First-principles data

Q: What does DFT (LDA) give for Ni3Si (nickel silicide) (Pm-3m) (remark: doubtful)?
A: The D(E) averaged from about 0.2 eV below to about 0.2 eV above EF is 0.461 states/eV per atom.

Task: estimate the MACE-MPA-0 (machine-learned potential) result for CsPt2S3 (cesium platinum sulfide) (R-3m).
Answer: K0 34 GPa